formula & symmetry & case & method & remark & result & measured \\
\hline
zinc-blende ZnS & F-43m & (110) surface, 5.7 Å film & Stillinger-Weber (force field) & - & surface energy 1.19 J/m² & - \\
NiAs-type VP & - & - & DFT (PBEsol) & - & lattice constant a 3.085 Å; lattice constant c 6.254 Å; density 5.279 g/cm³; mean distance to the nearest neighbour 2.370 Å; shortest distance between two atoms 2.370 Å & a = 3.178, c = 6.222 Å (anti-NiAs type, 298 K), density 5 g/cm³ (hexagonal, theoretical density) \\
(010)-oriented GaAl$_{3}$As$_{3}$Sb surface & Cm, No. 8 & 4.1 Å film & PBE+D3(BJ) & - & calculated smallest direct gap 1.829 eV & - \\
La$_{2}$Ni$_{2}$Pd$_{2}$Zn$_{3}$Ge$_{3}$ & P-3m1, No. 164 & - & PET-OMat-S (machine-learned potential) & - & shear modulus (Hill average) 38.95 GPa; Young's modulus (Hill average) 102.5 GPa; highest zone-centre vibration of the computed cell 261.5 cm⁻¹; energy of mixing from La2Pd4Zn3Ge3 and La2Ni4Zn3Ge3 in the P6/mmm structure 19.48 meV/atom & - \\
zeta-Nb$_{4}$C$_{3}$ & - & - & DFT (PBEsol) & - & lattice constant a 3.121 Å; lattice constant c 30.41 Å & a = 3.14, c = 30.1 Å (laitakarite type) \\
(010)-oriented Sc$_{2}$Pt$_{3}$Si$_{2}$ surface & Pbam, No. 55 & 13.0 Å film & r2SCAN meta-GGA & - & density of states within about 0.2 eV of the Fermi level 0.383 states/eV per atom & - \\
MnO & R-3m, No. 166 & Cl atom occupying an O lattice site ($\mathrm{Cl_{O}}$), 1 in 14 & PBEsol+U & doubtful & net spin moment of the cell 0.002 μB; largest spin moment on one atom 4.614 μB & - \\
(010)-oriented SiO$_{2}$ surface & Pna2$_{1}$, No. 33 & 7.0 Å film & HSE06@PBE & - & calculated band gap 5.54 eV & bulk SiO2 (hexagonal, P3121): band gap 8.9 eV (direct) \\